Simulation summary

## SnZn2GeO6 (space group R3)
r2SCAN results
remark: doubtful: it includes the strain energy of another functional's geometry
mixing energy relative to ZnSnO3 and ZnGeO3 in the R-3 structure: 11.48 meV/atom